DFT results

At the HSE06 + one-dimensional multiphonon theory level, a Ca dopant on a Ga site adjacent to a N vacancy defect in hexagonal gallium(III) nitride (net spin 1 μB at charge +1 and 0 μB at charge 0) (remark: from an extrapolated curve; such values missed their lab check badly, and real capture can be far faster) shows a direct NMP hole capture cross section, 300 K, charge state 0 of 1e-14 cm², a direct NMP hole capture cross section, 150 K, charge state 0 of 1.6e-14 cm², a direct NMP hole capture cross section, 450 K, charge state 0 of 7.5e-15 cm², a Cp (300 K, direct multiphonon capture, defect charge q = 0 before capture) of 1e-07 cm³/s and an Ea of the hole-capture cross-section σp(T) around 300 K (initial charge state q = 0) of -0.02 eV.
According to rev-vdW-DF2//r2SCAN+rVV10, the reaction NH2(surface) + HF(g) → F(surface) + NH3(g) on AlN(10-10), with one NH2 on each top Al and one H on each top N, after replacing 6.5 NH2 per nm² by F (0.93 nm² cell) (remark: not checked against measurements) has a mean ΔE_rxn from zero up to this coverage of -1.17 eV and an incremental reaction energy, averaged from 4.3 per nm² up to this coverage of -0.93 eV.
According to HSE06 at r2SCAN's lattice, interstitial H adjacent to interstitial O in 4H-silicon carbide (#186) (4H polytype, charge -1, Cs symmetry, local vibrational mode: the highest of 4, mainly a stretch of Si-H) (remark: the structure may be metastable in r2SCAN) has an ω_harm of 2139 cm-1.
At the scalar-relativistic CCSD(T) level, an isolated pair of neutral N and Nb atoms (lowest electronic state found, relative to the separate atoms) (remark: not checked against measurements) shows an interaction energy at a separation of 0.7 Å of 201.0 eV, an interaction energy at a separation of 0.9 Å of 62.15 eV, an interaction energy at a separation of 1 Å of 32.99 eV, an interaction energy at a separation of 1.1 Å of 15.78 eV, an interaction energy at a separation of 1.2 Å of 5.763 eV and an interaction energy at a separation of 1.3 Å of -0.157 eV.
At the PBEsol level, wz-GaN:Mg,Hf with 8.33% Mg and 8.33% Hf as percentages of all cation sites (stress-free, one quasi-random Ga40Mg4Hf4N48 cell) (remark: the same calculation in r2SCAN+rVV10 missed its lab check) shows an εxx^∞ (x ⊥ c) of 5.99 and an ε∞ (E ∥ c) of 6.22.
According to HSE06 on r2SCAN geometries, a Ga atom (bonded to 4 O at 1.83 to 1.85 Å) in amorphous indium gallium zinc oxide with an atomic ratio of In:Ga:Zn = 2:3:1 (defect-free, quenched sample 1) (remark: such values missed their lab check; a learned potential made the glass) has a ⁷¹Ga quadrupole coupling constant (C_Q) of 13.6 MHz.
At the HSE06 ΔSCF on r2SCAN+rVV10 geometries level, a surface Si atom (bonded to 3 Si, and to Si of the adsorbate; 0.4 Å below the adsorbate-free surface's top heavy atom; one of 2 alike) beside intact adsorbed SiCl2 on adsorbate-free Si(100) with buckled Si-Si dimers in a p(2×2) arrangement (coverage 0.85 per nm²) (remark: its lab check passed, but had no case like this; at best metastable, as a reacted form is lower) shows a Si 2p3/2 core-level binding energy (CLBE, from the surface's pre-adsorption vacuum level, aligned to one measured peak) of 104.08 eV and a Si 2p3/2 BE shift from the substrate signal of -0.21 eV.
At the transition-state theory on optB88-vdW//r2SCAN+rVV10 level, the reaction MoCl5 → MoCl5* (between the inhibitors) at a full inhibitor layer of ethanol (bound by EtOH → C2H5O* + ½ H2; 5.7 per nm²) on bare Ru(0001) (1.57 nm² cell, gas at 10 Pa) (remark: not checked against measurements; from a constrained structure, not a true saddle; the adsorbed precursor is ionized, so this holds only at about one per cell; the inhibitors move aside, over an unknown barrier; the top may be a constrained point on the way into the layer; with estimated vibrations) shows an Arrhenius Ea of the reaction from the adsorbed state at 400 °C of 0.41 eV and a common logarithm of the forward reaction rate coefficient (per second, from the adsorbed state) at 400 °C of 9.1.